First-principles data

We ran binary-encounter-Bethe (BEB) theory on Hartree-Fock orbitals with an ωB97M-V threshold on gaseous MoF4(NH2) (name: amidotetrafluoromolybdenum) (remark: not checked against measurements; Hartree-Fock's electronic state may differ from DFT's) and found that its peak total electron-impact ionization cross section is 9.40 Å² and its electron energy at the peak of the ionization cross section is 114 eV.

We ran HSE06 (relaxed in HSE06) on fluorine incorporated in place of oxygen in an amorphous In-Ga-O network (In-to-Ga ratio of 1 to 5) (at an O site with original Ga–O bond lengths of 1.85, 1.90 and 1.91 Å) (remark: a learned potential made the glass; not checked against measurements; one site in one model) and found that its transition level below conduction band (+1/-1) is 0.03 eV.

We ran r2SCAN + T-matrix and Boltzmann transport on nitrogen on the arsenic site (NAs) in zinc-blende gallium arsenide in F-43m (uncharged defects, concentration 1×10^20 cm^-3) (remark: this method missed its lab check) and found that its lattice thermal conductivity at 300 K (with only the defect's mass change) is 36.3 W/(m K) and its lattice thermal conductivity at 300 K (with only the defect's force-constant change) is 33.2 W/(m K).

When InGaZnO4 (space group R3m) doped with 3.1×10²¹ cm⁻³ Si on 25% of the Zn sites (crystal with separate Ga and Zn layers, neutral dopants in a periodic supercell, undoped r2SCAN lattice parameters, without SOC) is calculated with TASK on r2SCAN geometries (remark: the same calculation in HSE06 missed its lab check), the rise of the absorption edge (undoped host with as many electrons in rigid bands) is 2.625 eV, the optical effective mass (undoped host with as many electrons in rigid bands) is 0.783 m_e and the unscreened plasma energy (undoped host with as many electrons in rigid bands) is 3.29 eV.

When interstitial H in amorphous InGaZnO4 (charge -1, as a hydroxyl whose O is bonded to Ga at 1.93 Å, In at 2.62 Å, with the next O 1.69 Å from H) is calculated with r2SCAN (remark: a learned potential made the glass; this method's wavenumbers just missed their lab check), the harmonic O-H stretch wavenumber is 3181 cm-1, the O-H bond length is 0.992 Å and the Bader charge of H is 0.59 e.

We ran rev-vdW-DF2 on the SiCl2/Cu(111) adsorption system (remark: this method missed its lab check) and found that its adsorption energy (negative if bound) is -1.87 eV and its formation energy (against HCl(g), SiH4(g) and H2(g)) is -2.07 eV.

When an In atom (bonded to 5 O; 2.02 Å from the defect) at an O vacancy (charge +2; the missing O was bonded to 4 In; nearest metals In at 2.0 Å, In at 2.1 Å, In at 2.3 Å, In at 2.6 Å and In at 3.4 Å) in amorphous indium zinc oxide with an atomic In:Zn ratio of 2:1 is calculated with r2SCAN (remark: not checked against measurements; a learned potential made the glass; without the cell's charged background, about 0.2 eV higher per unit of positive charge; with the core hole its sign may differ), the initial-state In 1s binding-energy shift (relative to its element's mean in the defect-free film) is -0.10 eV and the initial-state In 1s binding-energy shift (relative to the same atom without the defect) is 0.16 eV.

We ran HISS on interstitial O in amorphous In-Ga-Zn oxide (In:Ga:Zn = 5:1:6) (at a site where it rests at charge 0 as a peroxide ion, with O bonded to Zn at 2.00 Å, In at 2.18 Å, and O bonded to Zn at 2.05 Å, In at 2.20 Å, In at 2.34 Å) (remark: a learned potential made the glass; not checked against measurements, and a related check on crystals missed; a single hole may be bound too weakly; one site in one model; includes a lasting rearrangement of the glass) and found that its effective correlation energy U is -0.62 eV.

We ran RPBE on Si dangling bond with two Si and one O back bonds near the interface of Si(001) with a HfO2/SiO2 stack (0.5 Å into the Si from interface 4, the lower (001) face of Si against SiO2, total charge 0, reaction: Si-H + H′2 → Si-H′ + HH′) (remark: one path at one site in one model; the same calculation in HSE06 missed its lab check) and found that its energy of the transition state relative to the neutral passivated site alone and H2 in the gas is 2.36 eV and its energy of the final state relative to the neutral passivated site alone and H2 in the gas is 0.09 eV.

We ran PBEsol ΔSCF on r2SCAN+rVV10 geometries on a Cl atom (bonded to Si; Cl-Si 2.18 Å; one of 2 alike) of intact adsorbed SiCl4 on OH-terminated amorphous Al2O3 (7.2 OH nm⁻²) (at a coverage of 0.90/nm²) (remark: not checked against measurements; one small patch, and a learned potential made the glass; the surface is metastable, as it has a lower form; a bond of the surface opens) and found that its core-level Cl 2p3/2 binding-energy shift (relative to Cl bonded to Si in gaseous SiCl4) is -2.73 eV.

We ran r2SCAN+rVV10 on the etch step (*O)Si(OH)3 + H2O(g) + NH3(g) → *OH + NH3(g) + Si(OH)4(g) (H2O breaking the last Si-O back bond, with NH3 as the proton's relay; once the site has reacted with 1 H2O) on hydroxylated α-quartz SiO2(0001) (9.7 geminal silanols/nm²) (periodic slab with a lateral area of 1.44 nm²) and found that its zero-point correction to the activation barrier (from the adsorbed state) is -0.04 eV, its zero-point correction to the transition-state energy (relative to the separated reactants) is 0.17 eV and its zero-point correction to the co-adsorption energy of both molecules before reaction is 0.20 eV.

When layer of H adatoms on the (110) surface of NiAl with mixed Al-Ni termination (simulation cell of 0.94 nm² in the surface plane) is calculated with rev-vdW-DF2, the work function (1.1 per nm²) is 4.85 eV, the mean Bader charge per adsorbate (1.1 per nm²) is -0.42 e, the work function (4.3 per nm²) is 4.70 eV, the mean Bader charge per adsorbate (4.3 per nm²) is -0.41 e, the work function (6.4 per nm²) is 4.58 eV and the mean Bader charge per adsorbate (6.4 per nm²) is -0.42 e.

When a neutral Ca atom interacting with a neutral Tc atom in vacuum (lowest-energy state found, zero impact parameter, as a function of c.m. collision energy) is calculated with scalar-relativistic CCSD(T) (remark: not checked against measurements), the distance of closest approach (at 10 eV) is 1.525 Å, the distance of closest approach (at 30 eV) is 1.299 Å, the distance of closest approach (at 100 eV) is 1.031 Å, the distance of closest approach (at 300 eV) is 0.806 Å, the distance of closest approach (at 1000 eV) is 0.574 Å and the distance of closest approach (at 3000 eV) is 0.3932 Å.

We ran RPBE//rev-vdW-DF2 on the (101) surface of ZrAl3 in I4/mmm (outer planes as cut: Zr/Al/Al/Al at depths of 0.0/0.5/1.0/1.5 Å, axes: 4.0 × 4.0 × 17.3 Å) (remark: not checked against measurements) and found that its work function is 3.40 eV. Experiment gives ZrAl3 (phase not stated) a work function of 3.31 eV (1400 K, approximate).

We ran scalar-relativistic LDA on a neutral Hf atom interacting with a neutral Pb atom in vacuum (lowest potential curve found, separated-atom asymptote set to zero) (remark: not checked against measurements; lacks spin-orbit coupling, which matters here) and found that its interaction energy (2 Å apart) is 1.732 eV, its interaction energy (2.2 Å apart) is -1.565 eV and its interaction energy (2.4 Å apart) is -2.833 eV.

When an oxygen vacancy defect (VO) in bixbyite indium(III) oxide (charge +1, spin 1/2, about C1 symmetry, nucleus: O with 4 In at 2.15 to 2.28 Å, 2.15 Å from the atom with the most spin) is calculated with HSE06 (remark: probably depends on the cell's size), the principal ¹⁷O hyperfine value (smallest in size) is -66.5 MHz, the principal ¹⁷O hyperfine value (middle in size) is -67.4 MHz, the principal ¹⁷O hyperfine value (largest in size) is -83.7 MHz and the core-polarization part of the isotropic ¹⁷O hyperfine coupling is 2.68 MHz.

We ran CCSD(T)//ωB97X-D3(BJ) on the gas-phase dissociation As(iPr)Cl2 → AsCl2 + iPr (remark: not checked against measurements) and found that its bond dissociation energy at 0 K is 2.57 eV.

We ran ωB97M-V//ωB97X-D3(BJ) on the gas-phase dissociative ionization e⁻ + WCp(CO) → WCp + CO⁺ + 2 e⁻ (remark: not checked against measurements; a ground state's spin is unsure; a structure keeps a stray imaginary mode) and found that its thermochemical threshold energy at 0 K is 16.53 eV.

We ran r2SCAN on an O atom (bonded to 2 In and 1 Ga; to 3 In and 1 Ga without the defect; 3.71 Å from the defect) at interstitial H (charge +1; as a hydroxyl; nearest metals In at 2.4 Å, Ga at 2.6 Å, In at 2.7 Å, In at 2.9 Å and Ga at 3.2 Å) in amorphous indium gallium oxide with an atomic In:Ga ratio of 3:1 (remark: such values missed their lab check; a learned potential made the glass) and found that its quadrupole coupling C_Q of ¹⁷O is 3.36 MHz and its field-gradient asymmetry η is 0.77.

When an ordered monolayer of the alcohol C4H10O (R-OH → RO* + H*, R = butyl, H* on a surface anion) on unmodified Cu2O (111) surface is calculated with optB88-vdW on rev-vdW-DF2 geometries (remark: not checked against measurements; a non-stoichiometric surface may be more stable; a small difference, which magnifies errors; at one density or more, not every molecule is bonded to the surface; at one density or more, protons moved, so the layer isn't quite the equation's product; at one density or more, includes a rearrangement of the surface), the reaction energy per added molecule (on going from 3.23 to 4.84 per nm², negative if favourable) is -1.1 eV.

When PCl3 adsorbed on unpassivated, adsorbate-free p(2x2) Si(100) with asymmetric surface dimers (lateral cell area: 1.18 nm²) is calculated with transition-state theory on HSE06-D3(BJ)//r2SCAN+rVV10 (remark: not checked against measurements), the Arrhenius activation energy of molecular desorption (250 °C) is 1.16 eV, the log10 of the rate constant of molecular desorption in s⁻¹ (150 °C) is 2.9, the log10 of the rate constant of molecular desorption in s⁻¹ (250 °C) is 5.6, the log10 of the rate constant of molecular desorption in s⁻¹ (350 °C) is 7.4 and the log10 of the rate constant of molecular desorption in s⁻¹ (450 °C) is 8.7.

When a Ga atom (bonded to 4 O; 3.98 Å from the defect) at an O vacancy holding one H (charge +1; as H on metal; the missing O was bonded to 2 In and 1 Ga; nearest metals Ga at 1.7 Å, In at 2.1 Å, In at 2.8 Å, Ga at 3.1 Å and Ga at 3.2 Å) in amorphous In-Ga oxide (In:Ga = 1:1) is calculated with r2SCAN (remark: not checked against measurements; a learned potential made the glass; without the cell's charged background, about 0.2 eV higher per unit of positive charge; with the core hole its sign may differ), the initial-state Ga 1s binding-energy shift (relative to its element's mean in the defect-free film) is 0.03 eV and the initial-state Ga 1s binding-energy shift (relative to the same atom without the defect) is -0.05 eV.

We ran r2SCAN + T-matrix and Boltzmann transport on lead on the silicon site (PbSi) in 3C-silicon carbide in F-43m (BTE-RTA at 300 K, neutral defect density of 1e20 cm^-3) (remark: this method missed its lab check) and found that its phonon frequency (below which 50% of the heat is carried) is 6.9 THz and its phonon mean free path (below which 50% of the heat is carried) is 78 nm.

We ran r2SCAN on ruthenium on the gallium site (RuGa) in cubic gallium phosphide (μ_tot(q = +1) = 0 μB, μ_tot(q = 0) = 1 μB) and found that its mass-weighted displacement ΔQ between the charge states (+1/0) is 1.94 amu^½ Å and its largest displacement of an atom between the charge states (+1/0) is 0.13 Å.